Calculated properties

isolated NH3 molecule on unsupported graphene with a V6 pore (one hexagon removed) lined by 6 O atoms in place of C | transition-state theory on HSE06-D3(BJ) on r2SCAN+rVV10 geometries (remark: not checked against measurements; rough, by a factor of ten or more; no tunnelling) | log10 k (through-sheet barrier-crossing rate k in s⁻¹ per opening, from gas at 1 bar, 25 °C) -0.8 | log10 k (through-sheet barrier-crossing rate k in s⁻¹ per opening, from gas at 1 bar, 400 °C) 2.8
single CH4 molecule on a free-standing h-BN monolayer with a pore formed by removing one six-membered ring and passivating each of the 6 edge atoms with one H | transition-state theory on RPBE-D3(0) on r2SCAN+rVV10 geometries (remark: not checked against measurements; rough, by a factor of ten or more; no tunnelling) | log10 k (through-sheet barrier-crossing rate k in s⁻¹ per opening, from gas at 1 bar, 25 °C) -25.2 | log10 k (through-sheet barrier-crossing rate k in s⁻¹ per opening, from gas at 1 bar, 400 °C) -8.3